First-principles data

Compound  Space group  System  Functional  Remark  Result
the gas-phase dissociative electron attachment e⁻ + AlH2(OH) → AlH(OH)⁻ + H  -  -  CCSD(T)//ωB97X-D3(BJ)  not checked against measurements  thermodynamic threshold energy at 0 K 2.49 eV
freestanding rutile-type SnO$_2$ (P42/mnm) nanosheet with (101) faces and a thickness of 6 cation layers  -  each surface carrying 3 added HF per 27 Å²  r2SCAN+rVV10  not checked against measurements  mean bond length in cation plane 1 from each surface, averaged over both sides 2.035 Å; mean bond length in cation plane 2 from each surface, averaged over both sides 2.061 Å; mean bond length in cation plane 3 from each surface, averaged over both sides 2.060 Å
SiO$_2$ (amorphous, 4.1 surface OH per nm²)  -  Hf atom (in C8H20HfO4; bonded to 4 O, and to O of the surface) of reacted Hf(OEt)4 (split into C6H15HfO3 (on O) and C2H5O (on Si)), surface concentration Γ = 0.34 nm⁻²  r2SCAN+rVV10  one small patch, and a learned potential made the glass; the surface is metastable, as it has a lower form; other products may be lower  minimum bond distance r$_{min}$(Hf–O) 1.91 Å; longest Hf–O bond length 2.47 Å; distance from adsorbate Hf to the bonded surface O atom 2.01 Å; perpendicular height above the outermost heavy atom of the adsorbate-free substrate 0.8 Å
amorphous indium gallium zinc oxide with an atomic ratio of In:Ga:Zn = 2:1:2  -  O atom (neighbours Zn at 1.88 Å (which has 3 O), In at 2.06 Å (4 O), In at 2.13 Å (6 O); 2.95 Å from the defect) at an O vacancy (charge +1; the missing O was bonded to 1 In, 1 Ga and 1 Zn; nearest metals Zn at 1.8 Å, In at 1.9 Å, Ga at 2.4 Å, Zn at 3.0 Å and In at 3.3 Å)  HSE06 on r2SCAN geometries  a learned potential made the glass; this form is never the stable one in HSE06  local s spin magnetization inside the PAW sphere 0.008 electrons; on-site p spin magnetisation within the PAW radius 0.094 electrons
O vacancy near the interface of amorphous HfO$_2$ on one-layer WSe$_2$  -  z = 5.0 Å into a-HfO$_2$ (z = 0 at interface 2), bonding neighbors: 3 Hf  HSE06+D3(BJ)  one site in one model; the defect moves or rebonds away from this site  total spin moment in charge state +2 0.00 Bohr magnetons; d$_{min}$(Hf–Hf) across the vacancy, q = +2 3.57 Å
EtOH adsorbed on Co(0001), with a full layer of H in fcc hollows  -  coverage 1.19 per nm², intact  r2SCAN+rVV10  -  adsorbate net charge from Bader analysis 0.00 e; work function shift upon adsorption -0.23 eV; magnitude of the net Hirshfeld spin moment on the adsorbate 0.01 Bohr magnetons
EtCp adsorbed on Rh(111)  -  -  rev-vdW-DF2  -  shortest C–Rh bond length between adsorbate and surface 2.11 Å; largest C-C bond length inside the adsorbate 1.52 Å
amorphous indium gallium zinc oxide with an atomic ratio of In:Ga:Zn = 1:2:1  -  O atom (neighbours Ga at 1.82 Å (which has 3 O), Ga at 1.91 Å (5 O), Zn at 1.94 Å (4 O); 3.12 Å from the defect) at an O vacancy (charge +1; the missing O was bonded to 1 In, 1 Ga and 1 Zn; nearest metals Ga at 1.9 Å, Zn at 2.3 Å, In at 2.5 Å, Ga at 3.2 Å and Zn at 3.2 Å)  HSE06 on r2SCAN geometries  not checked against measurements; a learned potential made the glass; this form is never the stable one in HSE06  oxygen-17 isotropic hyperfine coupling (HFC) -66.1 MHz; principal value of A(¹⁷O) with the smallest magnitude -57.8 MHz; intermediate-magnitude principal value of the ¹⁷O hyperfine tensor -58.2 MHz; principal ¹⁷O HFCC (largest in magnitude) -82.4 MHz
amorphous indium gallium zinc oxide with an atomic ratio of In:Ga:Zn = 5:1:3  -  Ga atom (neighbours O at 1.80, 1.81, 1.82 and 1.96 Å; nearest metal Ga at 3.02 Å; 2.63 Å from the defect) at interstitial H (charge +1; as a hydroxyl; nearest metals Zn at 2.4 Å, In at 2.6 Å, Ga at 2.6 Å, In at 2.8 Å and In at 3.1 Å)  LAK on r2SCAN geometries  such values missed their lab check; a learned potential made the glass  C_Q(⁷¹Ga) 26.4 MHz; η$_Q$ 0.24
heavily doped GaAs (F-43m) with 3.12% substitution of As by Si ([Si] = 6.9×10²⁰ cm⁻³)  -  periodic dopants in the neutral charge state, lattice vectors of the r2SCAN-relaxed undoped host, spin-orbit effects omitted  TASK on r2SCAN geometries  not checked against measurements  rigid-band E$_V$ − E$_F$ of the undoped host at the same hole density 0.236 eV; Fermi-level density of states N(E$_F$) for the same number of holes in rigid host bands 4.6e+21 per eV per cm³
ruthenium  Fm$\bar{3}$m  Ga_Ru at the (111) intrinsic stacking fault  PBEsol on rescaled r2SCAN geometries (VASP)  not checked against measurements; the reference site may not be converged  ΔE$_{seg}$ (site adjacent to the fault plane, nearest position, negative = segregation favored) 0.401 eV; minimum segregation energy among sites near the fault, negative if attractive -0.073 eV
gaseous GaH2(OH)  -  name: dihydrido(hydroxo)gallium  ωB97X-D3(BJ)  -  q$_{Hirshfeld}$(Ga) 0.48 e; Hirshfeld charge of each terminal hydrogen attached directly to the central gallium -0.11 e; q$_{Hirshfeld}$(OH) -0.25 e